orthorhombic Ni₆TaSb (Cmmm, no. 65) by HSE06 → average DOS within approximately ±0.2 eV of the Fermi level 0.359 states/eV per atom
cubic Mn₃ZnC (Pm3̄m, no. 221), -1.2% biaxial strain in the (110) plane by PBEsol → magnetic moment per atom 1.1 μB per atom; vs experiment: unstrained Mn3ZnC (cubic perovskite, Pm-3m): saturation moment per atom = 0.942 μB (ferromagnetic cubic phase, extrapolated from 231 K)
tetragonal PbSe₂ (I4/mcm, no. 140), +0.75% biaxial strain in the (001) plane by r2SCAN → mean atomic volume 28 Å3/atom
Hf3B4 (Immm) by PET-OMat-S (machine-learned potential) → formation energy -0.8 eV atom⁻¹